F atom transfer from adsorbed SiF<sub>3</sub>CH<sub>3</sub> to the Si-terminated NbSi<sub>2</sub>(10-12) surface, leaving SiF<sub>2</sub>CH<sub>3</sub>* by rev-vdW-DF2 (remark: this method missed its lab check) -> activation energy from the adsorbed reactant 0.83 eV, apparent activation barrier, referenced to the gas-phase reactant 0.52 eV
Ga<sub>2</sub>O<sub>3</sub> in the amorphous phase, Ga atom (bonded to 4 O; 3.25 Å from the defect) at an O vacancy holding one H (charge -1; as H on metal; the missing O was bonded to 3 Ga; nearest metals Ga at 1.3 Å, Ga at 1.8 Å, Ga at 2.5 Å, Ga at 3.0 Å and Ga at 3.1 Å) by HSE06 on r2SCAN geometries (remark: such values missed their lab check; a learned potential made the glass; metals trap two of the electrons, and in HSE06 such forms are almost never as stable as charge +1) -> nuclear quadrupole coupling constant C_Q of ⁷¹Ga -7.0 MHz
the gas-phase dissociation B(vinyl)Cl2⁻ → B(vinyl)Cl + Cl⁻ by ωB97M-V//ωB97X-D3(BJ) (remark: not checked against measurements) -> ΔE of dissociation at 0 K 2.38 eV
adsorbate-free Mo(110), C atom (in CH2O; bonded to 2 H and O, and to 2 Mo of the surface) of the adsorbed product of the step OMe* → H2C=O* + H* (earlier: OMe is adsorbed alone), 0.89 nm⁻² coverage by RPBE ΔSCF on r2SCAN+rVV10 geometries (remark: not checked against measurements; the product may have lower forms) -> core-level C 1s binding-energy shift (relative to C bonded to 3 H and O in gaseous MeOH, after adding the adsorbate-free surface's work function) -2.69 eV
gaseous InCl(AsH3), name: (arsine)chloroindium by ωB97M-V//ωB97X-D3(BJ) -> GS spin multiplicity 1
non-crystalline In–Ga–Zn oxide with [In]:[Ga]:[Zn] = 1:1:2, O atom (bonded to 2 In and 2 Zn; 3.16 Å from the defect) at an O vacancy (charge +2; the missing O was bonded to 1 In and 3 Zn; nearest metals Zn at 2.0 Å, Zn at 2.0 Å, Zn at 2.3 Å, In at 2.4 Å and In at 3.3 Å) by LAK on r2SCAN geometries (remark: such values missed their lab check; a learned potential made the glass; includes a lasting rearrangement of the glass) -> oxygen-17 quadrupolar coupling C_Q 1.92 MHz
the reaction Co(CH3N(CH3)CH2CHN(CH3)CH3)* → Co* + CH3N(CH3)CH2CHN(CH3)CH3* on Co(0001) by r2SCAN+rVV10//rev-vdW-DF2 (remark: this method puts whole depositions too far uphill) -> reaction energy for separately adsorbed reactants and products 0.07 eV
H-passivated Ge(111), reaction SiH3(g) + H* → SiH4(g) (abstraction by a radical) at a surface Ge atom, surface cell area 1.25 nm² by rev-vdW-DF2//r2SCAN+rVV10 (remark: not checked against measurements) -> net reaction energy including product desorption, from separated reactants to separated products -0.95 eV
reaction Ru(C6H6)(chd)(g) + 24 H2O(g) → Ru(s) + 12 CO2(g) + 31 H2(g), chd: 1,3-cyclohexadiene by optB88-vdW//rev-vdW-DF2 (remark: this method missed its lab check, putting depositions too far uphill) -> E<sub>elec</sub>(products) − E<sub>elec</sub>(reactants) 8.73 eV, reaction free energy ΔG(T = 200 °C, p<sub>i</sub> = 1 bar for each gas) -5.87 eV, reaction free energy ΔG(T = 300 °C, p<sub>i</sub> = 1 bar for each gas) -7.77 eV, reaction free energy ΔG(T = 400 °C, p<sub>i</sub> = 1 bar for each gas) -9.77 eV
bare Al(110) following chlorine adsorption, 4.4 × 10¹⁴ cm⁻² Cl added, reaction HCl(g) → Cl(surface) + 1/2 H2(g), surface unit cell of 0.90 nm² by r2SCAN+rVV10 (remark: this method missed its lab check) -> mean reaction energy between zero coverage and this coverage -1.55 eV
the gas-phase ion-pair formation e⁻ + IrCp(cod) → Ir(cod)⁺ + Cp⁻ + e⁻, cod: 1,5-cyclooctadiene by B2GP-PLYP-D3(BJ)//ωB97X-D3(BJ) (remark: not checked against measurements) -> reaction threshold energy from thermochemistry at 0 K 9.17 eV
NH3 adsorbed on β-Si3N4(10-10) with 4.5 NH2 and 4.5 NH per nm², coverage 0.76 per nm², intact by RPBE-D3//r2SCAN+rVV10 (remark: not checked against measurements) -> E<sub>slab</sub>+ads − E<sub>slab</sub> − E<sub>ads</sub>,free -0.39 eV